Computed values

* amorphous SiO2 with 4.1 OH per nm², reaction O-H* + HfCp(NMe2)3 → O-Hf(C5H5)(NMe2)2* + HNMe2 (HfCp(NMe2)3 = (cyclopentadienyl)tris(dimethylamido)hafnium) at a full inhibitor layer of trimethoxy(phenyl)silane (bound by SiPh(OMe)3 + H* → SiC8H11O2* + CH4O; 2.1 per nm²), 1.45 nm² cell: ωB97M-V//r²SCAN+rVV10 (remark: not checked against measurements; one patch of a glass that a learned potential made; the slab has a lower form) reaction energy before product desorption, relative to the separated reactants -0.48 eV, reaction energy between isolated reactants and isolated products -0.48 eV
* pristine Cu(111), reaction H2 → H* + H*, 0.88 nm² cell: RPBE//r²SCAN+rVV10 (remark: not checked against measurements) reaction energy to the adsorbed products relative to the separated reactants (annealed surface) -0.10 eV
* reaction Ru(chd)* → Ru* + chd* on Ru(0001) precovered with 1.9 C6H6 per nm², 1.59 nm² cell, chd: 1,3-cyclohexadiene: r²SCAN+rVV10//rev-vdW-DF2 (remark: this method puts whole depositions too far uphill) ΔE$_{rxn}$ (species adsorbed separately) 0.37 eV
* HCOOH* dissociation to CHOH* and O* on the PhEt-covered Mo(110) surface (1.7 PhEt/nm²), 1.75 nm² cell, PhEt: ethylbenzene: rev-vdW-DF2 (remark: not checked against measurements; the search may have missed a lower arrangement of the layer) ΔE$_{rxn}$ (species adsorbed separately) -1.07 eV